Simulation summary

PBEsol gives CsPd2H (Fd-3m) a minimum optical phonon frequency ω_min at the Γ point (imaginary modes negative) of 65.83 cm^-1 and an optical anisotropy Δn (ne − no) of 0.000. PBEsol predicts that ordered CaS0.5Se0.5 (R-3m) (uniaxial strain ε = -0.75% along [0001]) has an atomic volume of 23.7 A^3/atom.